Calculated properties

When Sr2BN2I [P2_1/m] is calculated with r²SCAN, the bulk modulus is 37 GPa.

When β-Li2BeSiO4 is calculated with r2SCAN+rVV10, the net moment is 0.00 μB per atom.

In the lab, MnGa (L1_0, P4/mmm) shows a saturation magnetisation of 0.78 T. When L10 MnGa [P4/mmm] is calculated with r²SCAN, the largest atomic moment is 3.44 μB, the magnetisation is 0.00 T, the size of the spin polarisation at Fermi level is 0.00 % and the lead of parallel spins over the best other order is -72.6 meV per magnetic atom.

We ran HSE on Gd12TaNb3O28 [C2/m] and found that its calculated band gap is 4.28 eV.

When BaZn(SeO3)2 [P21/c] is calculated with HSE, the calculated least direct gap is 5.36 eV.

When Fe3Co6NiGa2 [P-3m1] is calculated with r²SCAN, the density is 8.77 g/cm³, the energy above competing phases is 56 meV/atom, the cohesive energy is 4.57 eV/atom and the states at Fermi level is 0.25 per eV per atom.

We ran r²SCAN on Mo11RuSi24 [P1] and found that its shear modulus is 140 GPa and its Young's modulus is 347 GPa.

We ran r²SCAN on LaIrO4 [P2_1/c] and found that its shear modulus is 34 GPa and its Young's modulus is 86 GPa.

When an isolated Ti impurity in A15 Nb3Ge [Pm-3n] is calculated with r²SCAN, the heat of solution of Ti is -0.82 eV, the heat of solution of Ti at saturation is -0.47 eV and the change of volume by one atom of Ti is 2.5 Å³.

We ran r²SCAN on CeCu4Al2 [I4/mmm] and found that its energy of formation is -0.32 eV per atom.

When ThCu2 [P6/mmm] is calculated with r2SCAN+rVV10, the energy of formation is -0.17 eV per atom.

We ran r²SCAN on YIrO4 [P21/c] and found that its density is 7.88 g/cm³, its energy above competing phases is 11 meV/atom and its cohesive energy is 5.87 eV/atom.